Calculated properties

Compound  Space group  System  Theory  Remark  Result
PtNi3Al4 intermetallic  No. 139  -  DFT-r2SCAN  -  density of states within about 0.2 eV of the Fermi energy 0.404 states/eV per atom
Pd4Au3In2 intermetallic  No. 12  neutral In-site vacancy (V_{In}), 36-atom cell, from the pure elements  DFT-r2SCAN  doubtful  formation energy E_f 2.65 eV
Ta2NbMoTe8  Imm2  -  r2SCAN+rVV10  -  E_f -0.40 eV/atom
ordered MoGe0.5Si1.5  No. 99  (110)-oriented surface, 4.6 Å film  MACE-MPA-0 (machine-learned potential)  -  surface energy 1.81 J/m^2
Fe5Co intermetallic  No. 164  (11-20)-oriented surface, 7.9 Å film  DFT-r2SCAN  -  workfunction 4.93 eV
InGaSe3 (indium gallium selenide)  No. 12  2D form, 2 layers  HSE06+D3(BJ)  doubtful  harmonic mean of the directional hole effective masses 0.886 mₑ
CaMoO3  Pnma  Sb substituting for Ca, 25% Sb  DFT-PBEsol  -  density of states within about 0.4 eV of the Fermi energy 0.489 states/eV per atom
Cu2CdSiS4  No. 121  -  DFT-r2SCAN  -  E_f -0.66 eV/atom
Hf2Ir2CoNiAlGa  No. 24  -  PBEsol+DMFT  -  largest paramagnetic-state d-shell local moment at long times 0.745 μB; instantaneous d-shell moment (maximum over sites) 1.550 μB; mass enhancement m*/m 1.864
Nb4AlC2As  No. 187  (11-20)-oriented surface, 8.0 Å film  DFT-r2SCAN  -  average nearest-neighbor distance ⟨dNN⟩ 2.279 Å; height difference between the highest and lowest nuclei in the film 7.314 Å; closest atom–atom distance 2.079 Å
Pt3Ni2Au intermetallic  No. 123  -  EAM (force field)  -  lowest zone-center optical phonon frequency (negative if imaginary) 52.36 cm-1
Mg6CuGa2 intermetallic  No. 189  neutral Ga-on-Mg antisite (Ga_{Mg}) (12-fold site), 27-atom cell, from the pure elements  DFT-PBEsol  -  formation energy E_f -0.17 eV
silver metaborate  No. 122  -  DFT-PBEsol  -  lowest zone-center optical phonon frequency (negative if imaginary) 105.4 cm-1
MgNiH3 (magnesium nickel hydride)  No. 221  -  DFT-HSE06  -  density of states within about 0.4 eV of the Fermi energy 0.100 states/eV per atom
RuPb8 intermetallic  No. 189  -  DFT-r2SCAN  -  incompressibility 44 GPa
Cd3Zn5Te8  R3m  neutral Te vacancy (site 2 of 8), 48-atom cell, from the pure elements  DFT-HSE06  -  formation energy E_f 3.04 eV
Ba2Sr3Ca4  C2/m  neutral Sr vacancy (next to 3 Ba, 7 Ca and 2 Sr), 36-atom cell  DFT-HSE06  -  density of states within about 0.4 eV of the Fermi energy 1.098 states/eV per atom
TiAl2 intermetallic  No. 59  (010)-oriented surface, 9.4 Å film  SG4  -  density of states within about 0.2 eV of the Fermi energy 0.824 states/eV per atom
Mg2HgZn2Se5  I-4m2  (100) surface, 6.2 Å film  PBEsol+D3  -  conduction band minimum below the vacuum level 3.66 eV
GeSi7  Pmn21  -  AM05  -  calculated largest gap near EF 0.455 eV; calculated HOMO-LUMO energy gap ΔEHL 0.455 eV
Li2NiCuO4 (lithium nickel copper oxide)  No. 10  neutral O-site vacancy (V_{O}) (3-fold site), 32-atom cell  DFT-HSE06  -  density of states within about 0.4 eV of the Fermi energy 0.053 states/eV per atom; spin polarization around the Fermi energy -76.27 %; maximum local spin moment 0.853 μB
Nb3Ni intermetallic  No. 223  Cu dopant on a Ni site (Cu_{Ni}), 1 in 8  DFT-r2SCAN  -  length of lattice vector a 5.074 Å; doped-site bond distance d_avg, averaged over the 12 nearest neighbours 2.845 Å; change in cell volume per atom 0.240 %
CaLaPdCu intermetallic  No. 216  neutral Cu-on-Pd antisite (Cu_{Pd}), 32-atom cell  HSE12s  -  density of states within about 0.4 eV of the Fermi energy 0.547 states/eV per atom
ordered In0.5Ga0.5S  No. 186  neutral In-on-Ga antisite (In_{Ga}), 32-atom cell  r2SCAN+D3(BJ)  -  average nearest-neighbor outward relaxation at the defect site 0.138 Å; largest atomic shift in the host crystal 0.202 Å